PBEsol gives Y6Se5 in C2/m (wavelength: 633, thickness: 10) a minimum plasma energy over polarizations of 2.51 eV, a reflectance R at λ = 633 nm of 62 %, a plasmonic FOM (−Re ε/Im ε) at 633 nm of 0.83, a CIELAB L* of 78, a colour coordinate a* of 0.00 and a CIELAB b* of 17.

HSE06 predicts that BiHg2F5 in Pmc2_1 has a calculated band gap of 3.6 eV.

anisotropic Eliashberg theory in PBEsol gives BiThTe in P4/nmm an anisotropic Eliashberg T_c of 0.0 K.

r2SCAN, static, by perturbation theory gives lithium indium pyrophosphate in P2_1 a static powder d_eff of 0.16 pm/V and a largest zero-frequency second-harmonic coefficient d for co-polarized fields of 0.23 pm/V.

r2SCAN+rVV10, from the optical spectrum predicts that AcSbO in P4/nmm has an intraband plasma frequency of 5.65 eV.

r2SCAN predicts that Li4PtAg in P-3m1 has a phonon-limited resistivity along the most conductive direction at 300 K of 7.73 μΩ-cm.

r2SCAN gives Lu2RuIn in P4/mmm a density ρ of 10.91 g/cm^3, a signed distance to the hull of all other phases (positive above) of -54 meV/atom, an E_coh per atom of 4.94 eV atom⁻¹ and a Fermi-level density of states of 0.32 per eV per atom.

r2SCAN gives BaFe2Al6Si3 in P6/mmm a density ρ of 4.09 g/cm^3, a signed distance to the hull of all other phases (positive above) of -5 meV/atom, an E_coh per atom of 4.21 eV atom⁻¹ and a Fermi-level density of states of 0.14 per eV per atom.

r2SCAN predicts that SrAu5 in P6/mmm has a solar-weighted absorptance of a planar surface of 33 %, a plasmonic FOM (−Re ε/Im ε) at 633 nm of 0.29, a reflectance R at λ = 633 nm of 62 %, a luminous transmittance in daylight (10 nm film) of 41 %, a reflectance difference between polarizations at 633 nm of 43 points and an intermediate-to-maximum principal plasma frequency ratio of 0.64.

r2SCAN predicts that Ba2HgGe2 in Cmmm has a spectral width of the hyperbolic region of 0.39 eV, a chroma of 3, a CIELAB L* of 71, a colour coordinate a* of -2, a CIELAB b* of 3 and a minimum plasma energy over polarizations of 2.06 eV.

r2SCAN gives Lu2IrPd in Fm-3m a density ρ of 14.07 g/cm^3, a signed distance to the hull of all other phases (positive above) of -36 meV/atom, an E_coh per atom of 6.00 eV atom⁻¹ and a Fermi-level density of states of 0.41 per eV per atom.

r2SCAN+rVV10 predicts that Cd2SeCl2 in P-3m1 (remark: or more) has a largest principal effective mass of holes of 50 m0.

r2SCAN predicts that Rb3TlF6 in P2_1/c has a density ρ of 4.62 g/cm^3, a signed distance to the hull of all other phases (positive above) of 8 meV/atom and an E_coh per atom of 3.61 eV atom⁻¹.

PBEsol gives cobalt ditelluride in Pnnm a density ρ of 8.30 g/cm^3 and a Fermi-level density of states of 0.86 per eV per atom. As measured, it has a density of 8 g/cm³ (marcasite, from X-ray cell).

PBE predicts that FeRuSi in P-3m1 has a calculated band gap of 0.0 eV.

r2SCAN+rVV10, from the optical spectrum gives KNa2MgP in P4/nmm an intraband plasma frequency of 3.38 eV.